crystal & symmetry & case & theory & density of states within about 0.2 eV of the Fermi level [states/eV per atom] & mean Fermi velocity [10⁵ m/s] & spin polarisation near the Fermi level [%] & largest spin moment on one atom [μB] & Drude plasma energy (mean over directions) [eV] & resistivity times mean free path, ρλ (mean over directions) [10⁻¹⁶ Ω m²] \\
\hline
B2 NiMn & Pm$\bar{3}$m & on the lattice of NiGa & DFT-PBE & 0.759 & 3.263 & -63.19 & 3.524 & 5.413 & 8.150 \\